## solid Ni(C12H28NP2SeTe)2 (C12H28NP2SeTe has SMILES CC(C)P(=[Se])(N=P([Te-])(C(C)C)C(C)C)C(C)C), crystalline molecular solid, P$\bar{1}$ symmetry, primitive-cell Z = 1
rev-vdW-DF2 results
remark: this method missed its lab check on differences between like compounds; melting and decomposition are ignored; this method overstates metal-organics' vapor pressures, on average over tenfold; a very soft mode may overstate the entropy and pressure; this functional's sublimation energies depend on the pseudopotentials
log10 of the vapor pressure in Pa at 25 °C: -18.0
log10 of the vapor pressure in Pa at 300 °C: 0.4
log10 of the vapor pressure in Pa at 350 °C: 2.0
log10 of the vapor pressure in Pa at 400 °C: 3.3
temperature for a sublimation pressure of 1 Torr: 628 K

## clean Ge(001)-2×1, strained by −1.5% in its plane, reaction AsH3(g) → AsH2* + H* (dissociative adsorption) at the two atoms of one dimer (bare Ge and bare Ge), 2.48 nm² cell
RPBE//r²SCAN+rVV10 results
remark: not checked against measurements
adsorption energy before reaction (negative if bound): -0.18 eV
reaction energy relative to the separated reactants: -0.97 eV

## N_O in amorphous In-Ga-Zn-O (In:Ga:Zn = 10:1:1), O site, original bond lengths 1.83 Å (Ga), 1.94 Å (Zn), 2.13 Å (In)
HSE results
remark: a learned potential made the glass; not checked against measurements, and a related check on crystals missed; a single hole may be bound too weakly; one site in one model; may include the glass's own relaxation
effective electron correlation energy (U): 0.57 eV

## electron-induced dipolar dissociation of gaseous GeH$_{2}$F$_{2}$ into F⁻ and GeH$_{2}$F⁺
CCSD(T)//ωB97X-D3(BJ) results
remark: not checked against measurements
thermodynamic threshold energy at 0 K: 10.49 eV

## amorphous Ta$_{2}$N with one tantalum atom removed, arithmetic mean over sites
r²SCAN results
remark: not checked against measurements; a learned potential made the glass; sites were chosen for an easy hop of the host's atom
vacancy migration barrier via a neighboring Ta atom: 0.67 eV

## clean Ru(0001) surface, reaction [C2H5O]* + Ru(chd)(CO)3 → [C2H5O]Ru(chd)(CO)2* + CO (Ru(chd)(CO)3 = tricarbonyl(1,3-cyclohexadiene)ruthenium) at a full inhibitor layer of ethanol (bound by EtOH → C2H5O* + ½ H2; 5.7 per nm²), less one molecule per cell,, 1.57 nm² supercell
r²SCAN+rVV10 results
remark: not checked against measurements; from a constrained structure, not a true saddle; the top may be a constrained point on the way into the layer
apparent barrier (transition state vs. separated reactants): 0.30 eV

## CH2NH2 adsorbed on Al-terminated Al3Ti(110)
rev-vdW-DF2 results
remark: this method missed its lab check
ΔE$_{f}$ (vs. CH$_{4}$(g), NH$_{3}$(g), H$_{2}$(g)): 0.52 eV

## reaction in water in which ethaneperoxoic acid oxidizes the germanium cluster model GeH(GeH$_{3}$)F-H at its Ge–H bond, stepwise oxidation mechanism, 3 additional explicit waters, etchant concentration 1 mol/L
ωB97M-V/SMD//B3LYP-D4 results
remark: this method missed its lab check
complexation free energy at 25 °C (reactant complex minus separated reactants): 23.0 kJ/mol
Gibbs free energy of the intermediate (adduct) relative to the separated reactants at 25 °C: 23.3 kJ/mol
ΔG of the product complex vs. separated reactants (25 °C): -360.2 kJ/mol

## In-Ga-Zn oxide (amorphous, 2:2:1 metal atomic ratio), O atom (bonded to 1 In, 1 Ga and 2 Zn; 3.74 Å from the defect) at interstitial H (charge -1; as a hydroxyl; nearest metals Ga at 2.4 Å, In at 2.4 Å, Zn at 2.5 Å, Zn at 2.7 Å and In at 3.1 Å)
r²SCAN results
remark: not checked against measurements; a learned potential made the glass; metals trap two of the electrons, and in HSE06 such forms are almost never as stable as charge +1; includes a lasting rearrangement of the glass; without the cell's charged background, about 0.2 eV higher per unit of positive charge; with the core hole its sign may differ
O 1s binding energy shift in the initial-state approximation, relative to the O mean in the pristine film: 0.98 eV
defect-induced initial-state shift in the O 1s binding energy of the same atom: 0.08 eV

## CH$_{3}$N(CH$_{3}$)CH$_{2}$C(CH$_{2}$)O(ads) → CH$_{3}$N(CH$_{2}$)CH$_{2}$C(CH$_{2}$)O(ads) + H(ads) on the Cu(111) surface
harmonic transition-state theory on optB88-vdW//rev-vdW-DF2 results
remark: the same calculation in rev-vdW-DF2 missed its lab check on barriers
log10(k$_{f}$/s⁻¹) at 200 °C: 2.3
log10(k$_{f}$/s⁻¹) at 300 °C: 4.4
log10(k$_{f}$/s⁻¹) at 400 °C: 5.8
log10 of the site-normalized backward rate constant in s⁻¹ at unit coverages, 300 °C: 10.8

## α-quartz silicon(IV) oxide (P3$_{2}$21), nearest-neighbor C$_\text{Si}$–Ge$_\text{Si}$ pair, charge 0, C1 symmetry, local vibrational mode: the 4th highest of 5, in a phonon gap
r²SCAN results
remark: its lab check passed, but had no case like this
harmonic frequency ω: 934 1/cm
ω$_{harm}$ (¹²C → ¹³C at the defect's C): 924 1/cm

## clean Rh(111) surface, N atom (bonded to 2 H and C, and to Rh of the surface) of intact adsorbed aniline, surface concentration Γ = 1.01 nm⁻²
r²SCAN+rVV10 results
bond distance R(N–H): 1.02 Å
bond distance R(N–C): 1.44 Å
distance from adsorbate N to the bonded surface Rh atom: 2.17 Å
vertical distance above the highest heavy atom of the adsorbate-free surface: 2.2 Å

## lone manganese atom on a free-standing one-layer 1T-PtS$_{2}$ membrane with one missing S atom in the top face, adsorption geometry, approach from the underside
r²SCAN+rVV10 results
electrons lost by Mn according to Bader charge analysis: 1.16 e
local magnetic moment on the Mn atom from Hirshfeld partitioning: 4.46 Bohr magnetons
N↑ − N↓: 5 Bohr magnetons
shortest Mn-S distance: 2.29 Å
shortest Mn-Pt distance: 2.52 Å

## ZnS (F-43m), antiphase boundary on (110), after sliding sideways from the ideal structure, under 3% tensile strain along the plane's normal, counting the work against that constant stress
PBEsol on r²SCAN geometries results
remark: not checked against measurements
planar fault energy: 2271 mJ/m²

## SiH$_{2}$OC(CH$_{3}$)(CHC(CH$_{3}$)(O)) adsorbed on Co/Si-terminated CoSi(100)
optB88-vdW//rev-vdW-DF2 results
remark: the same calculation in rev-vdW-DF2 missed its lab check
ΔE$_{form}$ (ref. CH$_{4}$(g), H$_{2}$O(g), SiH$_{4}$(g), H$_{2}$(g)): 2.07 eV

## TaN (tantalum(III) nitride) (Fm$\bar{3}$m), randomly placed Ta vacancies, 12% of Ta sites, equivalent to 5.8 per 100 total lattice sites
GGA-PBEsol results
remark: the perfect host distorts too
ρ: 14.1 g/cc
volume change relative to the perfect crystal with the same number of lattice sites (uncertainty at least 0.5 percentage points): -2.3 %

## wz-GaN:Ca,Hf with 25% Ca and 25% Hf as percentages of all cation sites, fully relaxed, single Ga$_{24}$Ca$_{12}$Hf$_{12}$N$_{48}$ SQS
DFT-LDA results
remark: the same calculation in r2SCAN+rVV10 missed its lab check
ion-clamped dielectric constant perpendicular to c: 6.26
ε$_{∞}$,∥: 6.45

## Ir(210) surface vacancy (fcc), ideal truncation of the bulk crystal
r²SCAN + transition-state theory with r²SCAN vibrations results
remark: this method missed its lab check on pure metals' adatoms; this ideal face wouldn't be stable in equilibrium
decimal logarithm of the defect diffusivity in cm²/s for surface migration along [001] at 300 °C: -13.1

## CCHCH$_{2}$O/Co(0001)
rev-vdW-DF2 results
d$_{min}$(C–Co), adsorbate C to surface Co: 1.81 Å
d$_{min}$(O–Co), adsorbate O to surface Co: 1.97 Å
longest intra-adsorbate C-C bond length: 1.51 Å
longest C-H bond length in the adsorbate: 1.11 Å
r(C–O) within the adsorbate: 1.45 Å

## layered Ruddlesden-Popper perovskite Ca$_{2}$SnO$_{4}$, stress-free, space group Pbca, the ideal Ruddlesden-Popper cell's axes a ≤ b, single domain at 0 K and fixed strain
DFT-LDA results
smallest principal static dielectric constant ε$_{s}$,min: 11.6
middle eigenvalue of the static dielectric tensor: 12.8
largest eigenvalue of the static dielectric tensor: 13.5

## bulk ferroelectric Hf$_{0.5}$Zr$_{0.5}$O$_{2}$ (Pca2_1), ordered alloy, at +2% biaxial strain in its (111) plane
PBEsol on r²SCAN+rVV10 geometries results
remark: not checked against measurements
optical permittivity normal to (111): 5.33

## bare W(110), reaction [C5H7O2]* + Zr(NMe2)4 → NMe2* + [C5H7O2]Zr(NMe2)3* (Zr(NMe2)4 = tetrakis(dimethylamido)zirconium) at a full inhibitor layer of acetylacetone (enol) (bound by Hacac → C5H7O2* + ½ H2; 2.7 per nm²), 1.48 nm² cell
rev-vdW-DF2//r²SCAN+rVV10 results
remark: not checked against measurements
reaction energy with the products still adsorbed, referenced to the separated reactants: 0.75 eV

## rutile (titanium(IV) oxide), Pt$_\text{Ti}$ center
r²SCAN with HSE06 band edges results
remark: spin-orbit coupling matters here, and is left out; less sure for a partly filled d or f shell; a charge may not be stable; the host's gap is unsure
(2−/−) double acceptor level above the valence band: 2.88 eV
(2−/−) double acceptor level below the conduction band: 0.50 eV

## Ni(iPr-amd)2 adsorbed on Ni/Si-terminated NiSi(111) precovered with 2.6 H per nm², 1.54 nm² cell, iPr-amd: N,N'-diisopropylacetamidinate
RPBE//rev-vdW-DF2 results
remark: the same calculation in rev-vdW-DF2 missed its lab check on clean surfaces; the surface itself rearranges; the layer rearranges into a higher form than its reference, and a lower one may exist
adsorption energy E$_{ads}$ (negative = bound): 0.70 eV

## Au segregant at the N-terminated Cu(111)/TiN(111) coincidence interface, one impurity atom per 0.66 nm², near-coincidence match of 4:3 surface cells, in-plane rotation 30°, misfit accommodated by straining TiN -2.4% and -2.4%
r²SCAN results
remark: this method missed its lab check; an idealized interface, with no sites tried inside the TiN
effect of solute on work of separation, per solute atom, Rice-Wang (positive = cohesion-enhancing, negative = embrittling), TiN-side fracture surface carrying the solute: 1.52 eV
change in work of separation per unit area, solute on the TiN fracture surface: 0.37 J m-2

## CH$_{2}$CCH$_{2}$/t-WSi$_{2}$(112) (Si-terminated)
rev-vdW-DF2 results
d$_{min}$(C–Si), adsorbate C to surface Si: 1.83 Å
r(C–H) within the adsorbate: 1.10 Å
d(C–C) in the adsorbate: 1.50 Å

## HfF$_{4}$ + CH$_{3}$ → HfF$_{3}$ + CH$_{3}$F (abstraction, gas phase)
transition-state theory with Eckart tunneling on r²SCAN-D4//ωB97X-D3(BJ) results
remark: not checked against measurements; strong spin-orbit coupling is left out
base-10 logarithm of the limiting high-pressure rate constant k$_{∞}$ in cm³ molecule⁻¹ s⁻¹ at 100 °C: -38.7
base-10 logarithm of the limiting high-pressure rate constant k$_{∞}$ in cm³ molecule⁻¹ s⁻¹ at 200 °C: -32.9
base-10 logarithm of the limiting high-pressure rate constant k$_{∞}$ in cm³ molecule⁻¹ s⁻¹ at 300 °C: -29.2
base-10 logarithm of the limiting high-pressure rate constant k$_{∞}$ in cm³ molecule⁻¹ s⁻¹ at 400 °C: -26.6

## clean β-Ga$_{2}$O$_{3}$(010), reaction Ga* + Hacnac(g) → Ga(acnac)* + H* (on O) (acnac = 4-iminopent-2-en-2-olate) at a top Ga atom (originally bonded to 3 O), 1.37 nm² surface cell
RPBE//r²SCAN+rVV10 results
remark: not checked against measurements; the surface is metastable, as it has a lower form
ligand-uptake reaction energy: -1.67 eV

## rock salt GaN with Dy on 16.7% of the cation sites, stress-free, one quasi-random Ga40Dy8N48 cell
HSE06 on r²SCAN+rVV10 geometries results
remark: the same calculation in r2SCAN+rVV10 missed its lab check
energy above the wurtzite phase: 684.2 meV per formula unit

## amorphous indium-zinc oxide (1:2 In:Zn), O atom (neighbours In at 2.04 Å (which has 4 O), Zn at 2.05 Å (5 O), Zn at 2.06 Å (4 O), In at 2.20 Å (4 O); 2.32 Å from the defect) at an O vacancy holding one H (charge +1; as H on metal; the missing O was bonded to 4 In; nearest metals In at 1.9 Å, In at 2.2 Å, In at 2.5 Å, Zn at 2.9 Å and In at 2.9 Å)
r²SCAN ΔSCF results
remark: not checked against measurements; a learned potential made the glass; without the cell's charged background, about 0.2 eV higher per unit of positive charge
O 1s binding energy relative to the average for oxygen in the defect-free film: 0.40 eV

## the gas-phase dissociative electron attachment e⁻ + AlMe(OH)2 → Al(OH)2 + CH3⁻
ωB97M-V//ωB97X-D3(BJ) results
remark: not checked against measurements
thermodynamic threshold energy at 0 K: 3.65 eV

## Hf adsorbed on free-standing single-layer 2H-MoSe$_{2}$
rev-vdW-DF2 results
remark: the same atoms are lower as another defect; not checked against measurements
binding energy of the free neutral atom to the sheet (positive if bound): 2.30 eV